First-principles data

According to r²SCAN, CaAgSn2 (P4/mmm, no. 123) has an orbital-resolved DOS at EF for Ca 3d (eV⁻¹ per Ca atom) of 0.34, an orbital-resolved DOS at EF for Ag 4d (eV⁻¹ per Ag atom) of 0.068, an orbital-resolved DOS at EF for Sn 5s (eV⁻¹ per Sn atom) of 0.068 and an orbital-resolved DOS at EF for Sn 5p (eV⁻¹ per Sn atom) of 0.44.

At the r²SCAN level, Y3Rh9Zn3Si2 (P-62m, no. 189) shows a color coordinate L* of 78, an a* coordinate in CIELAB color space of -1, a b* value of 6 and a CIELAB chroma of 6.